When Pb2SnSTeSe (C2) is calculated with HSE12 (remark: doubtful: the cell and its end members may not have kept one structure), the formation energy referenced to the Imm2 phases of Pb2SnSSe2 and Pb2SnSTe2 is 13.10 meV/atom.